{"formula": "Co3Pt2Cu3", "sg": "P4mm", "xc": "r²SCAN", "bulk modulus B [GPa]": 194}
{"formula": "Ni3Fe8TeO18", "sg": "P3, #143", "xc": "r2SCAN+U", "bulk modulus B [GPa]": 203}
{"formula": "Ca5MgFe4(CO2)2(CO3)12", "sg": "P-1, #2", "xc": "r2SCAN+U", "bulk modulus B [GPa]": 35}
{"formula": "Cu6ThO8", "sg": "Fm-3m", "xc": "r²SCAN", "bulk modulus B [GPa]": 136}
{"formula": "ScOBr", "sg": "P213", "xc": "r2SCAN+D4", "bulk modulus B [GPa]": 102}
{"formula": "NaSrHgCdGeBi", "sg": "P21/m", "xc": "r²SCAN", "bulk modulus B [GPa]": 39}
{"formula": "HfZr3W3", "sg": "P6mm", "xc": "r²SCAN", "bulk modulus B [GPa]": 162}
{"formula": "Ti2V4CoAl3", "sg": "R-3m, #166", "xc": "GGA-PBEsol", "bulk modulus B [GPa]": 160}
{"formula": "Ti2MnC2H", "sg": "P4/nmm, #129", "xc": "r²SCAN", "bulk modulus B [GPa]": 191}
{"formula": "Fe13Co2Rh5", "sg": "I4/mmm, #139", "xc": "r²SCAN", "bulk modulus B [GPa]": 207}
{"formula": "WMo2N6", "sg": "P3m1, #156", "xc": "r²SCAN", "bulk modulus B [GPa]": 359}
{"formula": "Co6PdPt", "sg": "P-6m2", "xc": "r²SCAN", "bulk modulus B [GPa]": 218}